Computed values

A carbon dopant on an indium site (C_In) in zinc blende InP [F-43m] (charge state -1, C relaxed off-center) was studied in r²SCAN + T-matrix (remark: not checked against measurements; the defect's scattering is probably a little low; a charged defect's resonance can depend on the cell's size; rough, as its electronic state depends on the k-points), where its lowest phonon scattering resonance frequency (sharp or broad) from phase-shift analysis equals 3.1 THz.
A silicon dopant on an oxygen site (Si_O) in monoclinic Ga2O3 (3-fold O site (2 tetrahedral Ga neighbors), q = 0, off-site Si configuration) was studied in r²SCAN + T-matrix (remark: not checked against measurements), where its lowest phonon scattering resonance frequency (sharp or broad) from phase-shift analysis equals 2.9 THz.
P on Si's site in beta-Si3N4 [P63/m] (charge -1, P relaxed off the site, like an interstitial beside a vacancy) was studied in HSE06 (partly with r²SCAN force constants) + T-matrix (remark: not checked against measurements; the defect's scattering is probably a little low; a charged defect's resonance can depend on the cell's size; this method makes the pure crystal's conductivity far too high), where its lowest phonon scattering resonance frequency (sharp or broad) from phase-shift analysis equals 5.4 THz.
Within r²SCAN + T-matrix, an interstitial aluminum atom (Al_i) in zinc blende BP [F-43m] (net charge +3 e) (remark: not checked against measurements) is found to have a lowest phonon scattering resonance frequency (sharp or broad) from phase-shift analysis of 9.6 THz.
A gold dopant on a magnesium site (Au_Mg) in MgO [Fm-3m] (net charge -1 e) was studied in HSE06 (partly with r²SCAN force constants) + T-matrix (remark: not checked against measurements; the defect's scattering is probably a little low; a charged defect's resonance can depend on the cell's size), where its lowest phonon scattering resonance frequency (sharp or broad) from phase-shift analysis equals 1.8 THz.
Pt on Al's site in α-Al2O3 [R-3c] (charge +1) was studied in HSE06 (partly with r²SCAN force constants) + T-matrix (remark: not checked against measurements; the defect's scattering is probably a little low; a charged defect's resonance can depend on the cell's size), where its lowest phonon scattering resonance frequency (sharp or broad) from phase-shift analysis equals 4.9 THz.
Within HSE06 (partly with r²SCAN force constants) + T-matrix, a substitutional iodine atom (I_C) in cubic diamond (C) (net charge +1 e) (remark: not checked against measurements; from a small supercell, whose images affect the defect strongly; the force constants are rough) is found to have a lowest phonon scattering resonance frequency (sharp or broad) from phase-shift analysis of 5.8 THz.
Within r²SCAN + T-matrix, a carbon dopant on a selenium site (C_Se) in zinc blende ZnSe [F-43m] (net charge -2 e) (remark: not checked against measurements; the defect's scattering is probably a little low; a charged defect's resonance can depend on the cell's size) is found to have a lowest phonon scattering resonance frequency (sharp or broad) from phase-shift analysis of 3.1 THz.